First-principles data

When an Au dopant on a Hf site in baddeleyite-type HfO2 (total spin moment of 0 μB in the -3 charge state and 1 μB in the -4 charge state) is calculated with DFT-r2SCAN (remark: it has rearranged away from the named sites; one charge is never the lowest (negative U); the host also self-traps holes; from an extrapolated curve; such barriers missed their lab check, and real ones can be far lower), the Marcus hole-capture barrier, q = -4 is 1.30 eV.
We ran DFT-r2SCAN on a pair made of a single vacancy and H at an interstitial site in c-Si (total spin moment of 1 μB in the 0 charge state and 2 μB in the -1 charge state) (remark: the spin is unsure; the carrier changes its orbital on the way; such barriers missed their lab check, and real ones can be far lower) and found that its Marcus activation energy for electron capture by the defect in charge state 0 is 0.00 eV and its Marcus hole-capture barrier, q = -1 is 0.19 eV.